At the r2SCAN+rVV10 level, Sr6RhPd in C2/m shows a permittivity at 633 nm (ε1) of -6.0 and a permittivity at 633 nm (ε2) of 9.0. According to DFT (r2SCAN), MnIrPtGa in I-4m2 has a permittivity at 633 nm (ε1) of 12 and a permittivity at 633 nm (ε2) of 29.